[GW (G₀W₀@r²SCAN)] W3MoSe8 [P-6m2, no. 187]: calculated band-gap energy = 1.4 eV
[r²SCAN+U] SrFeF5 [C2/c]: ratio of bulk to shear moduli (K/G) = 2.67, longitudinal sound velocity = 5.40 km/s, transverse speed of sound = 2.70 km/s, Debye velocity = 3.03 km/s, Debye characteristic temperature = 357 K, minimum lattice thermal conductivity = 0.94 W/m·K
[r²SCAN] BaRuGa3 [Cm, no. 8]: mean Ba Bader volume = 27.2 Å³, mean Ru Bader volume = 22.1 Å³, mean Ga Bader volume = 20.9 Å³
[HSE] ZnTaO3F [P-1]: calculated band-gap energy = 6.0 eV
[r²SCAN] Y3Ag4Al2 [C2/m, no. 12]: second-order elastic constant C44 = 36.4 GPa, second-order elastic constant C55 = 33.7 GPa, second-order elastic constant C66 = 34.9 GPa, second-order elastic constant C15 = -11.1 GPa, second-order elastic constant C25 = -8.2 GPa, second-order elastic constant C35 = -15.5 GPa
[r²SCAN] VCrMnGa [F-43m]: bulk modulus B0 = 131 GPa
[r²SCAN] LaSc2Zn9 [R-3m, no. 166]: bulk modulus B0 = 86 GPa
[r²SCAN shifted to the HSE06 gap] K5NbO5 [C2/c, no. 15]: E_onset (direct absorption, α = 1/μm) = 4.35 eV, calculated offset of the absorption onset above the band gap = 0.17 eV, E_onset (direct absorption, α = 10/μm) = 5.33 eV, optical absorption coefficient for vertical transitions at a wavelength of 589 nm = 0.00 per μm, η_max of an ideal 0.5 μm thick solar cell (direct transitions only) = 0.0 %